Task: estimate the BEEF-vdW result for a neutral N vacancy in Sc3GaN (space group Pm-3m) (35-atom cell, from the pure elements) (remark: doubtful: it includes the strain energy of another functional's geometry).
Answer: defect formation enthalpy ΔHf 4.72 eV

Task: estimate the MVS result for a Br dopant on a Te site (Br_Te) (4-fold site) in Rh3Te8 (space group R-3) (1 in 24).
Answer: N(E) within ~0.4 eV of EF 0.257 states/eV per atom

Task: estimate the PET-MAD-S 1.6 (machine-learned potential) result for Zr2MoRh (space group Fm-3m).
Answer: G_Hill 58.25 GPa, Young's modulus (Voigt–Reuss–Hill average) 154.1 GPa, second-order elastic constant C11 274.1 GPa, second-order elastic constant C12 79.83 GPa, second-order elastic constant C44 40.83 GPa and Poisson's ratio (Voigt–Reuss–Hill average) 0.322

Q: What does GGA-PBEsol give for A15 Mo3Ge (space group Pm-3n)?
A: The cell length a is 4.908 Å.
Experimentally, Mo3Ge (Pm-3n) has a = 4.933 Å (A15).

Q: What does GGA-PBEsol give for a neutral Sb vacancy (V_Sb) (site 1 of 4) in GaAl3Sb4 (space group P3m1) (32-atom cell) (remark: doubtful: the moment doesn't fit the electron count, so bands are partly filled on this k-mesh)?
A: The total magnetization of the cell is 0.667 μ_B and the maximum local spin moment is 0.041 μ_B.

Task: estimate the HISS result for a KEuPdO3(100) slab (space group C2/m) (6.3 Å film).
Answer: IP 4.60 eV

Q: What does HISS give for a WSi2C3(010) slab (space group Imm2) (9.6 Å film)?
A: The workfunction is 5.48 eV.

Task: estimate the SCAN result for Zr4CoNiPt2 (space group Pm) (remark: doubtful: it includes the strain energy of another functional's geometry).
Answer: heat of formation -0.91 eV atom⁻¹

Task: estimate the GGA-PBEsol result for the (001) surface of SrIr4In6 (space group I-42m) (10.0 Å film).
Answer: workfunction 4.22 eV

Q: What does GGA-PBEsol give for a neutral Al-on-Zr antisite defect (Al_Zr) (site 3 of 3) in Zr3Ta3Al2C4 (space group P3m1) (36-atom cell)?
A: The average outward breathing displacement of the defect's nearest neighbours is -0.066 Å and the displacement d_max of the most displaced host atom is 0.072 Å.

Q: What does GGA-PBEsol give for a Ti2Nb2C3(001) slab (space group C2/m) (15.8 Å film)?
A: The calculated band gap is 0.00 eV.

Task: estimate the HSE06 hybrid DFT result for the (10-10) surface of MgPtSn (space group P-62m) (17.2 Å film).
Answer: calculated band gap 0.00 eV